First-principles data

HfRuPtCu in Pmmm was studied in r2SCAN meta-GGA, where its mean Bader charge (Hf) equals 1.75 e, its mean Bader charge (Ru) equals -0.57 e, its mean Bader charge (Pt) equals -1.15 e and its mean Bader charge (Cu) equals -0.03 e.